Calculated properties

HSE06 on r2SCAN geometries predicts that an In atom (bonded to 5 O at 2.09 to 2.20 Å) in amorphous In-Zn mixed oxide with a molar In-to-Zn ratio of 1:3 (undefected host, quenched structure no. 7) (remark: such values missed their lab check, which had only other elements; a learned potential made the glass) has a quadrupole coupling C_Q of ¹¹⁵In of -132 MHz.

rev-vdW-DF2 gives the band of the rock of CH3 bonded to Si (the highest in wavenumber of 3 such; 3 modes per cell) at the reacting site before the step O-SiMe3* + AlMe3 → O-AlMe2* + SiMe4 (earlier: SiMe3(NMe2) binds at O-H and loses NMe2 as HNMe2) on α-cristobalite SiO2(101) surface with 4.9 single silanol groups per nm² (lateral cell size 1.6 nm²) (remark: such values missed their lab check in r2SCAN+rVV10) a harmonic wavenumber (intensity-weighted mean) of 839 cm-1.

DFT-HSE06 gives the Ba–vacancy complex (Ba_{Hf}–V_{O}) in monoclinic hafnia (charge -3, spin 1/2, on the O site with 3 Hf at a mean 2.08 Å, about C1 symmetry, nucleus: O with 3 Hf at 2.06 to 2.11 Å, 3.69 Å from the atom with the most spin) an isotropic ¹⁷O hyperfine coupling a of -24.5 MHz, an axial ¹⁷O hyperfine coupling b (A∥ = a + 2b) of -4.23 MHz, a quadrupole coupling eQVzz/h of ¹⁷O of 1.35 MHz, a field-gradient asymmetry η of 0.15, a net spin on the atom (in its Voronoi cell) of 0.068 electrons and a net s spin on the atom (in its PAW sphere) of 0.003 electrons.

r2SCAN-D4/SMD//B3LYP-D4 gives the splitting of SiH2(OH)-GeH3 (model cluster for SiGe) at its Si–Ge bond by the HF2⁻ anion together with the NH4⁺ cation in aqueous medium (extra explicit H2O: 3, etchant: 1 mol/L, preassociated, mechanism: associative) (remark: this method missed its lab check) a Gibbs energy of the reactant complex relative to the separated reactants (25 °C) of 17.2 kJ/mol, a Gibbs energy of the first transition state relative to the separated reactants (Si-F forms and 2 H transfers, 25 °C) of 51.5 kJ/mol, a Gibbs energy of the first intermediate relative to the separated reactants (adduct, 25 °C) of 34.6 kJ/mol, a Gibbs energy of the second transition state relative to the separated reactants (Si-Ge breaks, 25 °C) of 49.5 kJ/mol, a Gibbs energy of the second intermediate relative to the separated reactants (with the bond broken and a new group on the center, 25 °C) of 33.6 kJ/mol and a Gibbs energy of the third transition state relative to the separated reactants (3 H transfers, 25 °C) of 27.4 kJ/mol.